Simulation summary

According to LAK on r²SCAN geometries, an O atom (bonded to 1 Ga and 2 Zn; 3.68 Å from the defect) at an O vacancy (charge 0; the missing O was bonded to 2 In and 1 Zn; nearest metals In at 1.6 Å, In at 1.9 Å, Zn at 3.4 Å, Zn at 3.4 Å and Zn at 3.5 Å) in reduced-density amorphous InGaZnO4 (ρ = 5.53 g cm⁻³) (remark: such values missed their lab check; a learned potential made the glass) has an oxygen-17 quadrupolar coupling C_Q of -4.43 MHz.